Q: What does PBEsol give for CsAlSi (P63/mmc)?
A: The shear modulus (Hill average) is 21.88 GPa, the Young's modulus (Hill average) is 53.61 GPa, the elastic constant C11 is 92.17 GPa, the elastic constant C12 is 30.18 GPa, the elastic constant C13 is 4.64 GPa and the elastic constant C33 is 50.83 GPa.

Task: estimate the HSE06 result for WAu5 (Cmmm).
Answer: lowest optical phonon at the zone centre (negative if imaginary) 56.06 cm⁻¹

Task: estimate the r²SCAN result for Ti3Ga (Pm-3m) (remark: doubtful).
Answer: mean Fermi velocity 2.099 10⁵ m/s

Task: estimate the LDA result for NiAl2 (Fm-3m).
Answer: density of states within about 0.2 eV of the Fermi level 0.422 states/eV per atom and mean Fermi velocity 9.089 10⁵ m/s

Task: estimate the PBEsol result for NaLi2Sb (R3m).
Answer: shear modulus (Hill average) 14.00 GPa, Young's modulus (Hill average) 33.57 GPa, elastic constant C11 66.29 GPa, elastic constant C12 11.83 GPa and elastic constant C13 2.45 GPa

Task: estimate the HSE06 result for ZrCuSn (P63mc) (+0.5% biaxial strain in the (0001) plane).
Answer: lowest optical phonon at the zone centre (negative if imaginary) 81.64 cm⁻¹

Task: estimate the r²SCAN result for MgBeGe2As2P2 (C2).
Answer: bulk modulus 73 GPa

Task: estimate the r²SCAN+SOC result for Cs2Al2As2S (C2/m) (under an applied pressure of 2 GPa).
Answer: volume 27.9 Å³ per atom

Q: What does B3PW91 give for ordered Mg0.25Cd0.25Zn0.5S (P3m1)?
A: The calculated smallest direct gap is 3.146 eV.

Q: What does PBEsol give for MgCdZn5S7 (R3m)?
A: The energy of formation is -0.87 eV per atom.

Task: estimate the PBEsol result for ordered Hf0.5Ti0.5Zn2 (Pmmm).
Answer: lowest optical phonon at the zone centre (negative if imaginary) 95.37 cm⁻¹

Task: estimate the HISS result for MnPt5 (Cmmm).
Answer: net moment 1.08 μB per atom

Task: estimate the r²SCAN result for ordered Ba0.5Sr0.25Ca0.25O2 (Immm) (remark: doubtful: the cell and its end members may not have kept one structure).
Answer: energy of mixing from BaSrO4 and BaCaO4 in the Cmmm structure -5.504 meV/atom

Q: What does r²SCAN give for CuHg2AlTe4 (I-4) (remark: without LO-TO splitting)?
A: The top optical phonon is 308 cm⁻¹.

Q: What does HSE06 give for Zr2Au3In2 (R-3m)?
A: The volume is 21.5 Å³ per atom.

Q: What does HSE06 give for AlGaNAs (Pmc21)?
A: The energy of formation is -0.52 eV per atom.

Task: estimate the vdW-DF3-opt1 result for Zr2GeC (R-3m).
Answer: calculated band gap 0.00 eV

Q: What does optPBE-vdW give for Ge2BiSbSe6 (R3) (remark: doubtful: the gap is so narrow that the bands may be inverted)?
A: The mean electron mass is 0.10 electron masses.

Q: What does r²SCAN give for SrMg2Zn2Ga2 (R-3m)?
A: The resistivity from phonons at 300 K (in the basal plane) is 13.23 μΩ cm, the resistivity from phonons at 300 K (along c) is 43.25 μΩ cm, the electron-phonon coupling constant λ is 0.299 and the electrons' mean free path at 300 K is 12.84 nm.

Q: What does r²SCAN+D3(BJ)-ATM give for Cd3Be3S2Se4 (P3m1)?
A: The hole mass (harmonic mean over directions) is 0.522 m_e.

Q: What does r²SCAN give for YAuInAl4 (P4/mmm) (on the lattice of YRhInAl4)?
A: The resistivity at 300 K is 20.7 μΩ cm.

Task: estimate the PBEsol+DMFT result for delafossite PdCoO2 (R-3m) (ε_biax = +1.2% in the (0001) plane).
Answer: largest lasting moment of a d shell in the paramagnet 0.076 μB, largest instantaneous moment of a d shell 1.038 μB and mass enhancement of the quasiparticles 1.237

Q: What does PBEsol give for HfCuIn (P6_3mc) (remark: without LO-TO splitting)?
A: The top optical phonon is 219 cm⁻¹.

Q: What does mBEEF give for LiYS2 (I4_1/amd) (ε_biax = +0.8% in the (001) plane)?
A: The energy relative to the unstrained cell is 1.150 meV/atom and the mean in-plane stress, positive in tension is 1.183 GPa.